Calculated properties

Crystal & Symmetry & Theory & Remark & Result \\
\hline
V$_2$Pd$_4$Cu & No. 71 & r²SCAN & - & maximum magnetic moment on an individual atom 1.59 Bohr magnetons; magnetic polarization J 0.00 T; abs(P(E$_F$)) 0.00 %; energy of the lowest non-ferromagnetic order relative to the ferromagnetic state -123 meV per magnetic atom \\
LiFeGeO$_4$ & No. 7 & r²SCAN+U & - & maximum magnetic moment on an individual atom 3.83 Bohr magnetons; magnetic polarization J 0.00 T; energy of the lowest non-ferromagnetic order relative to the ferromagnetic state -1 meV per magnetic atom \\
lithium manganese(III,IV) oxide (LiMn$_2$O$_4$) & No. 62 & r²SCAN+U & - & maximum magnetic moment on an individual atom 3.31 Bohr magnetons; magnetic polarization J 1.22 T; energy of the lowest non-ferromagnetic order relative to the ferromagnetic state 3 meV per magnetic atom \\
Nb$_4$Cr$_2$FeBe$_6$ & No. 166 & r²SCAN & - & maximum magnetic moment on an individual atom 2.07 Bohr magnetons; magnetic polarization J 0.00 T; abs(P(E$_F$)) 0.00 %; energy of the lowest non-ferromagnetic order relative to the ferromagnetic state -53 meV per magnetic atom \\
Be$_2$MnO$_3$ & No. 33 & r²SCAN+U & - & maximum magnetic moment on an individual atom 3.99 Bohr magnetons; magnetic polarization J 0.00 T; energy of the lowest non-ferromagnetic order relative to the ferromagnetic state -102 meV per magnetic atom \\
Sc$_2$GaTiO$_6$ & No. 33 & r²SCAN+U & the magnetic order is undecided & maximum magnetic moment on an individual atom 0.66 Bohr magnetons; magnetic polarization J 0.10 T; energy of the lowest non-ferromagnetic order relative to the ferromagnetic state 0.0 meV per magnetic atom \\
K2Fe2Si2O7(O2) & P-1 & r²SCAN & - & maximum magnetic moment on an individual atom 3.64 Bohr magnetons; magnetic polarization J 0.00 T; energy of the lowest non-ferromagnetic order relative to the ferromagnetic state -46 meV per magnetic atom \\
BaCoTe3 & P21/c & r²SCAN & the magnetic order is undecided & maximum magnetic moment on an individual atom 1.39 Bohr magnetons; magnetic polarization J 0.07 T; abs(P(E$_F$)) 97 %; energy of the lowest non-ferromagnetic order relative to the ferromagnetic state 0.0 meV per magnetic atom \\